Simulation summary

- short-circuited Ir(110)/Hf0.5Zr0.5O2(001)/Ir(110) capacitor with a polar Pca2_1 film, 8 cation planes thick, ordered alloy, fcc Ir strained to fit the film, abrupt single-domain model, polarization counted from cubic fluorite, polarized from bottom to top, with one O moved from the film's outermost layer into the electrode at the top interface, one per 79 Å², neutral cell: r2SCAN+rVV10 (remark: not checked against measurements; an electrode reconstructed; the defect is spread over several sites) number of electrons that the defect gives the bottom electrode's own atoms (Bader) -0.02, number of electrons that the defect gives the top electrode's own atoms (Bader) 0.14, Bader charge of the moved O -0.88 e, depth of the moved O past the electrode's first metal plane 1.33 Å
- Pca2_1 Hf0.5Zr0.5O2(001) ferroelectric capacitor with IrAl(110) top and bottom electrodes in short circuit, 8 cation planes thick, ordered alloy, CsCl-type IrAl strained to fit the film, abrupt single-domain model, polarization counted from cubic fluorite, polarized from bottom to top, with one O moved from the film's outermost layer into the electrode at the bottom interface, one per 79 Å², neutral cell: r2SCAN+rVV10 (remark: not checked against measurements) number of electrons that the defect gives the bottom electrode's own atoms (Bader) -0.43, number of electrons that the defect gives the top electrode's own atoms (Bader) 0.04, Bader charge of the moved O -1.42 e, depth of the moved O past the electrode's first metal plane 0.75 Å
- short-circuited Pt(110)/Hf0.5Zr0.5O2(001)/Pt(110) capacitor with a polar Pca2_1 film, 8 cation planes thick, ordered alloy, fcc Pt strained to fit the film, abrupt single-domain model, polarization counted from cubic fluorite, polarized from bottom to top, with one O moved from the film's outermost layer into the electrode at the bottom interface, one per 79 Å², neutral cell: r2SCAN+rVV10 (remark: not checked against measurements; the electrode is strained by up to 5.7%; an electrode reconstructed; the defect is spread over several sites) number of electrons that the defect gives the bottom electrode's own atoms (Bader) 0.22, number of electrons that the defect gives the top electrode's own atoms (Bader) -0.02, Bader charge of the moved O -0.76 e, depth of the moved O past the electrode's first metal plane 1.14 Å
- ferroelectric o-phase (Pca21) Hf0.5Zr0.5O2 (001) layer between two grounded O-terminated IrO2 (100) contacts, 8 cation planes thick, ordered alloy, rutile IrO2 strained to fit the film, abrupt single-domain model, polarization counted from cubic fluorite, polarized from bottom to top, with one O moved from the film's outermost layer into the electrode at the top interface, one per 79 Å², neutral cell: r2SCAN+rVV10 (remark: not checked against measurements; an electrode reconstructed; the film became distorted at an interface) number of electrons that the defect gives the bottom electrode's own atoms (Bader) -0.01, number of electrons that the defect gives the top electrode's own atoms (Bader) 0.55, Bader charge of the moved O -0.45 e, depth of the moved O past the electrode's first metal plane 0.52 Å
- short-circuited Mo(110)/Hf0.5Zr0.5O2(001)/Mo(110) capacitor with a polar Pca2_1 film, 8 cation planes thick, ordered alloy, bcc Mo strained to fit the film, abrupt single-domain model, polarization counted from cubic fluorite, polarized from bottom to top, with one O moved from the film's outermost layer into the electrode at the top interface, one per 79 Å², neutral cell: r2SCAN+rVV10 (remark: not checked against measurements) number of electrons that the defect gives the bottom electrode's own atoms (Bader) -0.05, number of electrons that the defect gives the top electrode's own atoms (Bader) -0.18, Bader charge of the moved O -1.14 e, depth of the moved O past the electrode's first metal plane 1.09 Å